DFT results

When the dissociation of adsorbed HCOOH into adsorbed COOH and H on CO-precovered Ru(0001) (9.8 CO per nm²) (surface cell area 1.02 nm²) is calculated with harmonic transition-state theory on optB88-vdW//rev-vdW-DF2 (remark: the same calculation in rev-vdW-DF2 missed its lab check on clean surfaces' barriers; any barrier to entering the layer is left out), the log10 of the reaction probability per collision from the gas (300 °C, if the layer doesn't block it) is -3.5.
When the reaction SiH2I2* → SiH2I* + I* on Si-terminated tetragonal MoSi2(112) precovered with 12.1 O per nm² (1.24 nm² cell) is calculated with harmonic transition-state theory on r²SCAN+rVV10//rev-vdW-DF2 (remark: the same calculation in rev-vdW-DF2 missed its lab check on clean surfaces' barriers; the layer has a lower arrangement that the search missed; the barrier may be too high, as the path starts above the reactants' lowest state; the surface itself rearranges; the layer rearranges into a higher form than its reference, and a lower one may exist; may include a further rebuilding of the surface), the log10 of the reaction probability per collision from the gas (300 °C, if the layer doesn't block it) is -28.0.
When the reaction HCOOH* → COOH* + H* on Mo(110) precovered with 2.7 CH2CHCH2 per nm² (1.12 nm² cell) is calculated with harmonic transition-state theory on r²SCAN+rVV10//rev-vdW-DF2 (remark: the same calculation in rev-vdW-DF2 missed its lab check on clean surfaces' barriers; any barrier to entering the layer is left out), the log10 of the reaction probability per collision from the gas (300 °C, if the layer doesn't block it) is 0.0.
We ran harmonic transition-state theory on r²SCAN+rVV10//rev-vdW-DF2 on the reaction Cu(acac)2* → Cu(CH3C(O)CHC(CH2)O)(acac)* + H* on Al-terminated θ-CuAl2(001) precovered with 5.5 CH3 per nm² (1.83 nm² cell, acac: acetylacetonate) (remark: the same calculation in rev-vdW-DF2 missed its lab check on clean surfaces' barriers; the surface itself rearranges; the layer rearranges into a higher form than its reference, and a lower one may exist; may be too fast, as any rise to the separated fragments isn't counted) and found that its log10 of the reaction probability per collision from the gas (300 °C, if the layer doesn't block it) is 0.0.
We ran harmonic transition-state theory on rev-vdW-DF2 on the dissociation of adsorbed N₂H₄ into adsorbed NH₂NH and H on CH₂CHCH₂-precovered Rh(111) (2.0 CH₂CHCH₂ per nm²) (surface cell area 1.01 nm²) (remark: this method missed its lab check on clean surfaces' barriers; any barrier to entering the layer is left out) and found that its log10 of the reaction probability per collision from the gas (300 °C, if the layer doesn't block it) is 0.0.
We ran harmonic transition-state theory on rev-vdW-DF2 on the reaction Ir(MeCp)(chd)* → Ir(cyclo[C(CH2)CHCHCHCH])(chd)* + H* on Ir(111) precovered with 5.0 O per nm² (1.61 nm² cell, chd: 1,3-cyclohexadiene) (remark: this method missed its lab check on clean surfaces' barriers; any barrier to entering the layer is left out; may be too fast, as any rise to the separated fragments isn't counted) and found that its log10 of the reaction probability per collision from the gas (300 °C, if the layer doesn't block it) is -0.1.